Simulation summary

According to PET-OMat-S (machine-learned potential), PtCo3Al4 (#123) has a volume of 12.4 Å³/atom.
At the PBEsol level, Ag2ZnSiTe4 (#121) shows a bulk modulus of 50 GPa.
According to r2SCAN, Cd3ZnS3Te (#156) has a volume of 26.1 Å³/atom.
At the mBJ level, AlAsO4 (#65) shows a calculated band gap of 3.38 eV.
At the HSE06+BSE level, BaPbBO3Br (#143) shows a binding energy of the lowest direct exciton of 1.073 eV, an energy of the lowest bright exciton of 4.314 eV and a refractive index at 589 nm with excitons of 1.999.
At the HISS+SOC level, In2Te (#63) ((100) plane strained biaxially by -1%) shows a density of states within about 0.2 eV of the Fermi level of 0.281 states/eV per atom, an energy relative to the unstrained cell of 1.041 meV/atom and a mean in-plane stress, positive in tension of -0.540 GPa.
According to r2SCAN+rVV10, LaMnAsO6 (#149) has a formation energy of -2.44 eV/atom.
At the LDA level, Ta2WSiC4 (#156) ((0001) plane strained biaxially by -0.8%) shows a density of states within about 0.2 eV of the Fermi level of 0.492 states/eV per atom, an energy relative to the unstrained cell of 1.648 meV/atom and a mean in-plane stress, positive in tension of -2.667 GPa.
At the rev-vdW-DF2 level, LaLuAg2Cu2Zn6 (#44) (remark: doubtful: it includes the strain energy of another functional's geometry) shows a formation energy of -0.24 eV/atom.
At the r2SCAN level, ScRhAu2 (#139) shows a resistivity times mean free path, ρλ (in the basal plane) of 30.90 10⁻¹⁶ Ω m² and a resistivity times mean free path, ρλ (along c) of 14.98 10⁻¹⁶ Ω m².
According to PBEsol, Ta4Ru3Al (P4/mmm) has a density of states within about 0.2 eV of the Fermi level of 0.953 states/eV per atom, a shear modulus (Hill average) of 70.36 GPa, a Young's modulus (Hill average) of 190.2 GPa, an elastic constant C11 of 357.7 GPa, an elastic constant C12 of 124.7 GPa and an elastic constant C13 of 172.3 GPa.
At the r2SCAN level, Ti3Mo2Al (#123) shows a volume of 16.0 Å³/atom.